Computed values

| crystal | symmetry | case | functional | computed E_g [eV] | measured |
|---|---|---|---|---|---|
| rutile GeO2 | #136 | (001)-plane biaxial strain: +2.25%, cell clamped out of plane | GW (G₀W₀@PBEsol) | 2.6 | unstrained GeO2 (rutile, P42/mnm): optical gap 5.35 eV (direct-allowed transition) |
| Co2Ni | P4/nmm | - | LDA | 0.0 | - |